Simulation summary

transition-state theory on RPBE//r2SCAN+rVV10 predicts that the reaction Ta-O-H* + ZnEt2 → Ta-O-ZnEt* + C2H6 (next cycle's ligand exchange; following O-H* + TaCl5 → O-TaCl4* + HCl and then O-TaCl4* + H2O → O-TaCl3(OH)* + HCl and then O-TaCl3(OH)* + H2O → O-TaCl2(OH)2* + HCl and then O-TaCl2(OH)2* + H2O → O-TaCl(OH)3* + HCl and then O-TaCl(OH)3* + H2O → O-Ta(OH)4* + HCl; the grafted Ta is bonded to one O and one OH of the surface) on α-cristobalite SiO₂(101) with a single-silanol density of 4.9 nm⁻² (simulation cell of area 1.63 nm²) (remark: r2SCAN+rVV10 missed its lab check on barriers) has a base-10 logarithm of the forward reaction rate (s⁻¹ per vacant site) for the gaseous reactant at 1 Torr and 200 °C of -9.5, a base-10 logarithm of the forward reaction rate (s⁻¹ per vacant site) for the gaseous reactant at 1 Torr and 300 °C of -7.9 and a base-10 logarithm of the forward reaction rate (s⁻¹ per vacant site) for the gaseous reactant at 1 Torr and 400 °C of -6.7.
transition-state theory on HSE06-D3(BJ)//r2SCAN+rVV10 predicts that the reaction SiF4(g) → SiF3* + F* (dissociative adsorption) at the two atoms of one dimer (bare Ge and bare Ge) on H/Ge(001)-(2×1), H-covered everywhere but the reaction site (surface supercell of 2.56 nm²) (remark: r2SCAN+rVV10 missed its lab check on barriers) has a log₁₀ of the rate of crossing the barrier from the gas, per free site, in s⁻¹, at p = 1 Torr and T = 300 °C of -2.1, a log₁₀ of the rate of crossing the barrier from the gas, per free site, in s⁻¹, at p = 1 Torr and T = 400 °C of -1.5, a log₁₀ of the rate of crossing the barrier from the gas, per free site, in s⁻¹, at p = 1 Torr and T = 500 °C of -1.0, a base-10 logarithm of the rate constant (s⁻¹) at 300 °C, with the adsorbed state as the initial state of 5.5, a base-10 logarithm of the rate constant (s⁻¹) at 400 °C, with the adsorbed state as the initial state of 6.4 and a base-10 logarithm of the rate constant (s⁻¹) at 500 °C, with the adsorbed state as the initial state of 7.0.
transition-state theory on HSE06-D3(BJ)//r2SCAN+rVV10 with a ωB97M-V cluster correction predicts that the reaction O-H* + WF6 → O-WF5* + HF (first ligand exchange) on β-Si₃N₄(0001) surface with 6.0 OH/nm² and 6.0 NH/nm² (simulation cell of area 1.50 nm²) (remark: r2SCAN+rVV10 missed its lab check on barriers; a lower path may exist) has a base-10 logarithm of the forward reaction rate (s⁻¹ per vacant site) for the gaseous reactant at 1 Torr and 100 °C of -7.3, a base-10 logarithm of the forward reaction rate (s⁻¹ per vacant site) for the gaseous reactant at 1 Torr and 200 °C of -5.6, a base-10 logarithm of the forward reaction rate (s⁻¹ per vacant site) for the gaseous reactant at 1 Torr and 300 °C of -4.5 and a base-10 logarithm of the forward reaction rate (s⁻¹ per vacant site) for the gaseous reactant at 1 Torr and 400 °C of -3.7.